Compound & Space group & System & Method & Remark & Formation energy per atom [eV per atom] \\
\hline
ordered Ga2Se0.5Te2.5 & Cm & - & rev-vdW-DF2 & - & -0.18 \\
Co2NiAg2CuAl6 & Pmm2 & - & PBEsol & - & -0.32 \\
Ag6SiCrO8 & R3 & - & PBEsol & doubtful: it includes the strain energy of another functional's geometry & -0.94 \\
TeMoO6 & P21/m & - & WC & doubtful: it includes the strain energy of another functional's geometry & -1.36 \\
K4AgAuP2 & C2/m & ordered, space group C2/m, 33% unlike pairs & PBEsol & - & -0.41 \\
ordered PbS0.4Te0.6 & I4/mmm & - & PET-MAD-S 1.6 (machine-learned potential) & - & -0.55 \\
SbBPAs & R3m & - & PBEsol & - & -0.01 \\
AgInSn & I4mm & - & PBE+D3(BJ) & - & 0.01 \\
LiAgH2 & Pmn21 & - & SevenNet-0 (machine-learned potential) & - & -0.09 \\
PbSrHf2O6 & P-6m2 & - & BLYP & doubtful: it includes the strain energy of another functional's geometry & -2.72 \\
CdSn3O4 & P4mm & - & r²SCAN+rVV10 & doubtful: it includes the strain energy of another functional's geometry & -1.27 \\
ordered GaSe0.5S0.5 & P-6m2 & - & rev-vdW-DF2 & - & -0.63 \\
Sc3InO6 & R3 & - & MACE-MPA-0 (machine-learned potential) & - & -3.18 \\
RuCu3 & R-3m & - & RPBE & doubtful: it includes the strain energy of another functional's geometry & 0.16 \\
Ge2ZrSnO6 & Amm2 & - & SevenNet-l3i5 (machine-learned potential) & - & -1.69 \\
ordered AlAs0.5Sb0.5 & P-4m2 & - & PBEsol & - & -0.25 \\